First-principles data

| Compound | System | Functional | Remark | C_Q(⁷¹Ga) [MHz] |
|---|---|---|---|---|
| amorphous InGaZnO4 of low density (5.53 g/cm³) | Ga atom (bonded to 4 O at 1.82 to 1.90 Å), defect-free, quenched sample 6 | r2SCAN with semicore states | such values missed their lab check; a learned potential made the glass | 23.1 |
| amorphous Ga₂O₃ | Ga atom (bonded to 6 O at 1.90 to 2.09 Å) (the lower in coupling of 2 such), defect-free, quenched sample 1 | LAK on r2SCAN geometries | such values missed their lab check; a learned potential made the glass | 7.9 |